DFT results

Q: What does DFT (r2SCAN) give for a Zn atom (bonded to 4 O; to 5 O without the defect; 2.96 Å from the defect) at an O vacancy (charge +2; the missing O was bonded to 1 In, 1 Ga and 2 Zn; nearest metals Zn at 2.2 Å, In at 2.5 Å, Ga at 2.7 Å, Zn at 3.0 Å and In at 3.5 Å) in amorphous InGaZnO₄ cooled from the melt at 3 K/ps (remark: such values missed their lab check; a learned potential made the glass; includes a lasting rearrangement of the glass)?
A: The quadrupole coupling C_Q of ⁶⁷Zn is 24.9 MHz and the field-gradient asymmetry η is 0.29.